Simulation summary

According to PBEsol on HSE06 geometries, Ga on Si's site next to interstitial Co in diamond cubic Si (space group Fd-3m) (charge 0, spin 1, about C3v symmetry, nucleus: Si with 4 Si at 2.34 to 2.39 Å and 1 Co at 2.45 Å, 2.45 Å from the atom with the most spin, mean of 3 alike) (remark: the isotropic part lacks core polarization) has a ²⁹Si isotropic hyperfine coupling constant of -2.52 MHz and a ²⁹Si anisotropic hyperfine parameter b (with A∥ = a + 2b) of 1.23 MHz.
According to r2SCAN on HSE06 geometries, Ti_Si-O_C in 4H-SiC (4H polytype, charge +1, spin 1/2, on the hexagonal site of C and the quasi-cubic site of Si, about Cs symmetry, nucleus: Si with 4 C at 1.86 to 1.91 Å, 3.24 Å from the atom with the most spin) (remark: the isotropic part lacks core polarization) has a ²⁹Si isotropic hyperfine coupling constant of -46.7 MHz and a ²⁹Si anisotropic hyperfine parameter b (with A∥ = a + 2b) of -1.77 MHz.